Calculated properties

| crystal | case | theory | remark | result |
|---|---|---|---|---|
| wurtzite GaN with Zn on 8.33% of the cation sites and O on 8.33% of the anion sites | stress-free, one quasi-random Ga44Zn4N44O4 cell, single domain | LDA | not checked against measurements | elastic stiffness constant C$_{11}$ 348 GPa; elastic stiffness constant C$_{12}$ 137 GPa; elastic stiffness constant C$_{13}$ 102 GPa; elastic stiffness constant C$_{33}$ 389 GPa; elastic stiffness constant C$_{44}$ 89 GPa |
| wurtzite GaN with 8.33% Li and 8.33% P on the cation sublattice | stress-free, one quasi-random Ga40Li4P4N48 cell, single domain | LDA | not checked against measurements | elastic stiffness constant C$_{11}$ 317 GPa; elastic stiffness constant C$_{12}$ 120 GPa; elastic stiffness constant C$_{13}$ 92 GPa; elastic stiffness constant C$_{33}$ 325 GPa; elastic stiffness constant C$_{44}$ 84 GPa |
| wurtzite AlN with Sc on 41.7% of the cation sites | (0001) film at -2% biaxial strain, one quasi-random Al28Sc20N48 cell, single domain | PBEsol | not checked against measurements | elastic stiffness constant C$_{11}$ 294 GPa; elastic stiffness constant C$_{12}$ 156 GPa; elastic stiffness constant C$_{13}$ 139 GPa; elastic stiffness constant C$_{33}$ 201 GPa; elastic stiffness constant C$_{44}$ 81 GPa |
| wurtzite AlN containing 16.7 at.% scandium relative to total cations | (0001) film at -2% biaxial strain, one quasi-random Al40Sc8N48 cell, single domain | r2SCAN+rVV10 | not checked against measurements | elastic stiffness constant C$_{11}$ 380 GPa; elastic stiffness constant C$_{12}$ 169 GPa; elastic stiffness constant C$_{13}$ 130 GPa; elastic stiffness constant C$_{33}$ 342 GPa; elastic stiffness constant C$_{44}$ 98 GPa |
| wurtzite Al$_{0.67}$Sc$_{0.33}$N with 4.17% Ca and 4.17% Ti on the cation sublattice | stress-free, one quasi-random Al28Sc16Ti2Ca2N48 cell, single domain | LDA | not checked against measurements | elastic stiffness constant C$_{11}$ 288 GPa; elastic stiffness constant C$_{12}$ 158 GPa; elastic stiffness constant C$_{13}$ 141 GPa; elastic stiffness constant C$_{33}$ 167 GPa; elastic stiffness constant C$_{44}$ 98 GPa |
| wurtzite Al$_{0.75}$Sc$_{0.25}$N with Zn on 8.33% of the cation sites and O on 8.33% of the anion sites | stress-free, one quasi-random Al32Sc12Zn4N44O4 cell, single domain | LDA | not checked against measurements | elastic stiffness constant C$_{11}$ 310 GPa; elastic stiffness constant C$_{12}$ 152 GPa; elastic stiffness constant C$_{13}$ 133 GPa; elastic stiffness constant C$_{33}$ 217 GPa; elastic stiffness constant C$_{44}$ 95 GPa |
| polar orthorhombic (Pca21) HfO$_2$ with Sc on 6.25% of the cation sites and W on 3.12% of the cation sites | stress-free, one quasi-random Hf29Sc2WO64 cell, single domain, axis 1 the long one and 3 along the polarization as counted from fluorite | r2SCAN | not checked against measurements | elastic stiffness constant C$_{11}$ 359 GPa; elastic stiffness constant C$_{22}$ 404 GPa; elastic stiffness constant C$_{33}$ 400 GPa; elastic stiffness constant C$_{23}$ 128 GPa; elastic stiffness constant C$_{13}$ 100 GPa; elastic stiffness constant C$_{12}$ 135 GPa |
| wurtzite AlN with Mg on 16.7% of the cation sites and Zr on 16.7% of the cation sites | (0001) film at 0% biaxial strain, one quasi-random Al32Mg8Zr8N48 cell, single domain | LDA | not checked against measurements | elastic stiffness constant C$_{11}$ 300 GPa; elastic stiffness constant C$_{12}$ 145 GPa; elastic stiffness constant C$_{13}$ 128 GPa; elastic stiffness constant C$_{33}$ 216 GPa; elastic stiffness constant C$_{44}$ 94 GPa |
| polar Pca2₁ ZrO$_2$ containing Y on 6.25% of cation sites together with compensating O-site vacancies on 1.56% of O sites | (001) film at 0% biaxial strain, one quasi-random Zr30Y2O63 cell, single domain, axis 1 the long one and 3 along the polarization as counted from fluorite | LDA | not checked against measurements | elastic stiffness constant C$_{11}$ 380 GPa; elastic stiffness constant C$_{22}$ 382 GPa; elastic stiffness constant C$_{33}$ 371 GPa; elastic stiffness constant C$_{23}$ 133 GPa; elastic stiffness constant C$_{13}$ 131 GPa; elastic stiffness constant C$_{12}$ 163 GPa |
| wurtzite Al$_{0.67}$Sc$_{0.33}$N containing 4.17 at.% lutetium relative to total cations | stress-free, one quasi-random Al30Sc16Lu2N48 cell, single domain | LDA | not checked against measurements | elastic stiffness constant C$_{11}$ 301 GPa; elastic stiffness constant C$_{12}$ 161 GPa; elastic stiffness constant C$_{13}$ 142 GPa; elastic stiffness constant C$_{33}$ 172 GPa; elastic stiffness constant C$_{44}$ 103 GPa |
| FE-phase ZrO$_2$ (Pca21) with [Sr] = 6.25% of cation sites, compensating [V_O] = 3.12% of O sites and the dopants filling consecutive cation c-planes one by one | stress-free, Zr30Sr2O62 cell, single domain, axis 1 the long one and 3 along the polarization as counted from fluorite | r2SCAN | not checked against measurements | elastic stiffness constant C$_{11}$ 330 GPa; elastic stiffness constant C$_{22}$ 345 GPa; elastic stiffness constant C$_{33}$ 362 GPa; elastic stiffness constant C$_{23}$ 121 GPa; elastic stiffness constant C$_{13}$ 107 GPa; elastic stiffness constant C$_{12}$ 132 GPa |
| AlN:P (wurtzite, 8.33% of anion sites substituted) | stress-free, Al48P4N44 cell, single domain | r2SCAN | not checked against measurements | elastic stiffness constant C$_{11}$ 365 GPa; elastic stiffness constant C$_{12}$ 130 GPa; elastic stiffness constant C$_{13}$ 95 GPa; elastic stiffness constant C$_{33}$ 358 GPa; elastic stiffness constant C$_{44}$ 109 GPa |
| o-ZrO$_2$ (Pca2₁, polar) | (011) film at 0% biaxial strain, single domain, axis 1 the long one and 3 along the polarization as counted from fluorite | PBEsol | not checked against measurements | elastic stiffness constant C$_{11}$ 368 GPa; elastic stiffness constant C$_{22}$ 376 GPa; elastic stiffness constant C$_{33}$ 364 GPa; elastic stiffness constant C$_{23}$ 126 GPa; elastic stiffness constant C$_{13}$ 113 GPa; elastic stiffness constant C$_{12}$ 147 GPa |
| wurtzite GaN with 4.17% Zn and 4.17% Zr on the cation sublattice | stress-free, one quasi-random Ga44Zn2Zr2N48 cell, single domain | HSE06 | not checked against measurements | elastic stiffness constant C$_{11}$ 347 GPa; elastic stiffness constant C$_{12}$ 134 GPa; elastic stiffness constant C$_{13}$ 103 GPa; elastic stiffness constant C$_{33}$ 368 GPa; elastic stiffness constant C$_{44}$ 94 GPa |
| polar Pca2₁ ZrO$_2$ containing Fe on 18.8% of cation sites together with compensating O-site vacancies on 4.69% of O sites | stress-free, one quasi-random Zr26Fe6O61 cell, single domain, axis 1 the long one and 3 along the polarization as counted from fluorite | HSE06 | not checked against measurements | elastic stiffness constant C$_{11}$ 229 GPa; elastic stiffness constant C$_{22}$ 333 GPa; elastic stiffness constant C$_{33}$ 330 GPa; elastic stiffness constant C$_{23}$ 98 GPa; elastic stiffness constant C$_{13}$ 51 GPa; elastic stiffness constant C$_{12}$ 86 GPa |
| wurtzite GaN with Mg on 8.33% of the cation sites and O on 8.33% of the anion sites | stress-free, one quasi-random Ga44Mg4N44O4 cell, single domain | PBEsol | not checked against measurements | elastic stiffness constant C$_{11}$ 320 GPa; elastic stiffness constant C$_{12}$ 125 GPa; elastic stiffness constant C$_{13}$ 93 GPa; elastic stiffness constant C$_{33}$ 347 GPa; elastic stiffness constant C$_{44}$ 84 GPa |